First-principles data

At the Boltzmann transport in two models of scattering (r2SCAN's bands fitted to HSE06's, with spin-orbit coupling) level, Hg2ScLaLi2Sb4 [P-3m1] (temperature: 300, bands: hse06, doping: 20) shows a two-signed thermoelectric power at room temperature of 0.0 μV K⁻¹.
At the Boltzmann transport in two models of scattering (r2SCAN's bands fitted to HSE06's, with spin-orbit coupling) level, Hf2NiS4 [C2/m] shows a two-signed thermoelectric power at room temperature of 1 μV K⁻¹.
At the Boltzmann transport in two models of scattering (r2SCAN's bands fitted to HSE06's, with spin-orbit coupling) level, Sn3InRbGe2 [Cmc2_1] (temperature: 300, bands: hse06, doping: 19) shows a two-signed thermoelectric power at room temperature of 0.0 μV K⁻¹.
According to Boltzmann transport in two models of scattering (r2SCAN's bands fitted to HSE06's, with spin-orbit coupling), Bi2Sr3O [Cmcm] has a two-signed thermoelectric power at room temperature of -2 μV K⁻¹.